Q: What does rev-vdW-DF2//r²SCAN+rVV10 give for Al(NMe2)3 adsorbed on fluorinated monoclinic HfO2(-111), with 18.3 F per nm² (coverage 0.76 per nm², intact) (remark: not checked against measurements; counts from the monomer, though the vapour can be largely dimers; the surface is metastable, as it has a lower form; a bond of the surface opens)?
A: The ΔE_ads (negative means binding) is -1.51 eV.

Q: What does r²SCAN+rVV10 give for SiMe3(OH) adsorbed on amorphous SiO2 with 4.1 OH per nm² (coverage 0.69 per nm², intact) (remark: this method missed its lab check; one small patch, and a learned potential made the glass; the surface is metastable, as it has a lower form)?
A: The ΔE_ads (negative means binding) is -1.13 eV.

Task: estimate the r²SCAN+rVV10 result for CF4 adsorbed on the clean Ru(0001) surface (coverage 0.99 per nm², intact) (remark: this method missed its lab check).
Answer: ΔE_ads (negative means binding) -0.24 eV

Task: estimate the r²SCAN+rVV10 result for BCl3 bound to hydroxylated α-Al2O3(0001), areal density of bridging OH 15.3/nm² (coverage 0.73 per nm², intact) (remark: not checked against measurements; a bond of the surface opens).
Answer: ΔE_ads (negative means binding) -1.49 eV

Q: What does rev-vdW-DF2//r²SCAN+rVV10 give for OH adsorbed on the clean, buckled-dimer Si(100)-p(2×2) surface (coverage 0.85 per nm², intact) (remark: the same calculation in r2SCAN+rVV10 missed its lab check)?
A: The ΔE_ads (negative means binding) is -4.42 eV.